Calculated properties

Crystal & Case & Method & Remark & Result \\
\hline
CH4 adsorbed on Al3Sc(111) exposing both Al and Sc atoms & - & optB88-vdW//rev-vdW-DF2 & the same calculation in rev-vdW-DF2 missed its lab check & binding energy to the surface (negative if bound) -0.21 eV \\
ZnMe2 adsorbed on α-quartz SiO2(0001) with 9.7 geminal silanols per nm² & molecularly adsorbed at 0.70 per nm² & ωB97M-V//r²SCAN+rVV10 & the same calculation in r2SCAN+rVV10 missed its lab check & ΔE_ads (negative means binding) -0.43 eV \\
CH3OH* on Mo(110) with C5H5 preadsorbed at 2.3 nm⁻² & slab cell with a surface area of 1.75 nm² & optB88-vdW//rev-vdW-DF2 & the same calculation in rev-vdW-DF2 missed its lab check on clean surfaces & binding energy to the surface (negative if bound) -0.81 eV \\
Si2H6 on an a-Al2O3 slab with a surface density of 7.2 F per nm² & molecularly adsorbed at 0.90 per nm² & ωB97M-V//r²SCAN+rVV10 & not checked against measurements; one small patch, and a learned potential made the glass; the surface is metastable, as it has a lower form & ΔE_ads (negative means binding) -0.63 eV \\
SiH(NMe2)3 adsorbed on Si(111), with one H on each top Si atom & coverage 0.87 per nm², intact & RPBE-D3//r²SCAN+rVV10 & not checked against measurements & ΔE_ads (negative means binding) -0.48 eV \\
H2O on Ru(0001) in the presence of preadsorbed EtCp (1.9 ligands/nm²) & slab cell with a surface area of 1.59 nm² & optB88-vdW//rev-vdW-DF2 & the same calculation in rev-vdW-DF2 missed its lab check on clean surfaces & binding energy to the surface (negative if bound) -0.49 eV \\
HfCl4 adsorbed on aminated monoclinic HfO2(001), with 3.8 bridging NH2 and 3.8 bridging OH per nm² & coverage 0.95 per nm², intact & rev-vdW-DF2//r²SCAN+rVV10 & not checked against measurements; the surface is metastable, as it has a lower form & ΔE_ads (negative means binding) -1.94 eV \\
AlMe2(OiPr) adsorbed on bare bixbyite In2O3(111) & molecularly adsorbed at 0.56 per nm² & rev-vdW-DF2//r²SCAN+rVV10 & not checked against measurements; counts from the monomer, though the vapour can be largely dimers; at best metastable, as a reacted form is lower in r2SCAN+rVV10 & ΔE_ads (negative means binding) -2.77 eV \\
HBr on the clean bixbyite Y2O3(111) surface & molecularly adsorbed at 0.52 per nm² & HSE06-D3//r²SCAN+rVV10 & not checked against measurements; at best metastable, as a reacted form is lower in r2SCAN+rVV10 & ΔE_ads (negative means binding) -0.55 eV \\
dicobalt hexacarbonyl tert-butylacetylene adsorbed on hydroxylated anatase TiO2(001), with 4.7 terminal OH per nm² & molecularly adsorbed at 0.78 per nm² & ωB97M-V//r²SCAN+rVV10 & not checked against measurements; the real surface's reconstruction is left out & ΔE_ads (negative means binding) -1.15 eV \\